Simulation summary

magnesium-containing Σ = 3 (112)[1-10] symmetrical tilt boundary in face-centred cubic Rh, occupying Rh lattice sites, 2.83 solutes per nm² by r2SCAN + Landauer transport (remark: this method missed its lab check on pure metals' clean boundaries; may not be converged) → added area-specific resistance vs. the undoped boundary 0.11 fΩ m², area-specific resistance 0.478 fΩ m², average probability of electron reflection 52.5 %, area-normalised Landauer conductance, G/A 1.099 ×10¹⁵ S/m²
*CHCHCHCHCO + *O → *CCHCHCHCO + *OH on Pt(111) by RPBE//rev-vdW-DF2 → activation energy Ea (reference: reactants adsorbed separately) 1.49 eV